Simulation summary

Formula	Space group	Case	Functional	Result
eta-manganese(II) nitride	I4/mmm	Pt substitutional on Mn (5-fold site), on 1 of 24 sublattice sites	optB88-vdW	D(E) averaged from about 0.4 eV below to about 0.4 eV above EF 0.544 states/eV per atom; spin polarization near the Fermi level 10.12 %; net μ_spin per cell 4.671 Bohr magnetons; maximum atom-resolved spin moment 3.543 Bohr magnetons
Sn4AsTe2S	P2/m	neutral S-on-Te antisite (site 1 of 2), 32-atom cell	GGA-PBEsol	D(E) averaged from about 0.4 eV below to about 0.4 eV above EF 0.380 states/eV per atom